Simulation summary

formula; space group; theory; compression modulus [GPa]
Pt2GaSi; P2_1/m, #11; r²SCAN; 171
RhSbS; Pca21; r²SCAN; 132